{"formula": "non-crystalline Ge₃₁Si₃₈Se₃₁ (at.%)", "xc": "r²SCAN with HSE06's shift", "remark": "a learned potential made the glass; this method failed a lab check: Tauc gap, between like materials", "calculated Tauc gap [eV]": 0.986}
{"formula": "non-crystalline ZrO₂–La₂O₃ (87.6 mol% ZrO₂, 12.4 mol% La₂O₃)", "xc": "r²SCAN with HSE06's shift", "remark": "a learned potential made the glass", "calculated Tauc gap [eV]": 5.12, "n at 633 nm": 2.160}
{"formula": "non-crystalline (Ta₂O₅)₀.₄₈₆(Al₂O₃)₀.₃₄₉(TiO₂)₀.₁₆₅", "xc": "r²SCAN with HSE06's shift", "remark": "a learned potential made the glass", "calculated Tauc gap [eV]": 4.57, "n at 633 nm": 1.998}
{"formula": "non-crystalline Ge₂₉Sb₁₈S₅₃ (at.%)", "xc": "r²SCAN with HSE06's shift", "remark": "a learned potential made the glass; this method failed a lab check: Tauc gap, between like materials", "calculated Tauc gap [eV]": 1.19}